With r2SCAN, we obtain for a dilute Ge solute in Ti4CN3 [Pm-3m] an enthalpy of solution of Ge substituting for Ti of 3.69 eV, a ΔH_sol(Ge on Ti site) at saturation of 3.69 eV and a volume change per Ge atom substituting for Ti of 1.4 Å³.